DFT results

| Compound | Symmetry | Method | Remark | Formation enthalpy [eV/atom] |
|---|---|---|---|---|
| Ti$_2$ScN$_3$ | Immm, no. 71 | LDA | doubtful: it includes the strain energy of another functional's geometry | -2.4 |